Simulation summary

At the r²SCAN+rVV10 level, a (11-2) slab of Ag2TeS3 in Cc, #9 shows a surface energy of 0.46 J/m2.